DFT (r2SCAN) run on SrPdS2O8 in R-3, No. 148 finished: nearest neighbours (S–O) = 1.48 Å, nearest neighbours (Pd–O) = 2.24 Å, nearest neighbours (Sr–O) = 2.80 Å
r2SCAN+rVV10 run on NpTeI in Pmmn finished: nearest neighbours (Np–I) = 3.12 Å, nearest neighbours (Np–Te) = 3.13 Å
DFT (r2SCAN) run on YbLiSe2 in P6_3/mmc, No. 194 finished: nearest neighbours (Yb–Se) = 2.82 Å, nearest neighbours (Li–Se) = 2.90 Å
DFT (r2SCAN) run on Zn9Rh2Ca in I4_1/amd, No. 141 finished: nearest neighbours (Zn–Zn) = 2.54 Å, nearest neighbours (Rh–Zn) = 2.56 Å, nearest neighbours (Ca–Zn) = 3.29 Å